Computed values

compound & symmetry & case & method & result \\
\hline
orthorhombic SnCuAg₂ & #31 & biaxially strained by -1.5% in the (001) plane & r²SCAN & unit cell dimension a 4.572 Å; cell length b 4.933 Å; unit-cell parameter c 6.075 Å; theoretical density 9.647 g cm⁻³; mean nearest-neighbour (NN) spacing 2.808 Å; minimum distance from Ag to its nearest neighbors 2.800 Å \\
orthorhombic AlGa₂PAs₂ & #44 & - & PBE & unit cell dimension a 4.009 Å; cell length b 4.011 Å; unit-cell parameter c 16.95 Å; theoretical density 4.231 g cm⁻³; mean nearest-neighbour (NN) spacing 2.441 Å \\